r2SCAN meta-GGA run on BaLaLiO₆Te (No. 146) finished: formation energy from the elements = -2.51 eV/atom
r2SCAN meta-GGA run on Ca2Hf7O16 (P-31m) finished: formation energy from the elements = -3.67 eV/atom
r2SCAN meta-GGA run on C₂Ge₂Hf₂Zr (No. 164) finished: formation energy from the elements = -0.64 eV/atom
r2SCAN meta-GGA run on CuGePS (No. 29) finished: formation energy from the elements = -0.29 eV/atom
r2SCAN meta-GGA run on C₁₁Ta₉Zr₄ (No. 1) finished: formation energy from the elements = -0.83 eV/atom
r2SCAN meta-GGA run on Al₂C₃Ti₄ (No. 166) finished: formation energy from the elements = -0.79 eV/atom
r2SCAN meta-GGA run on As₂O₃ (No. 34) finished: formation energy from the elements = -1.26 eV/atom [measured: As2O3 (monoclinic, P21/c): formation enthalpy = -156.29 kcal/mol (298 K)]
r2SCAN meta-GGA run on LiNbO₂ (No. 187) finished: formation energy from the elements = -2.59 eV/atom
r2SCAN+rVV10 run on Bi₄Pb₃Pd₃ (No. 220) finished: formation energy from the elements = -0.14 eV/atom
r2SCAN meta-GGA run on Ca3Lu3Ni16Ge7 (R3m) finished: formation energy from the elements = -0.47 eV/atom
r2SCAN+U run on NiO₂Rb (No. 122) finished: formation energy from the elements = -1.18 eV/atom
r2SCAN+rVV10 run on MoO₇SnTi (No. 14) finished: formation energy from the elements = -2.40 eV/atom